Computed values

substitutional Co on the Ru site at the Σ5(310)[001] symmetric tilt grain boundary of CsCl-type RuAl, 1.18 solute atoms per nm²
functional: PBEsol
remark: not checked against measurements; the functionals disagree on the sign
segregation energy at the most favourable site relative to the corresponding bulk RuAl site, negative if bound: 0.34 eV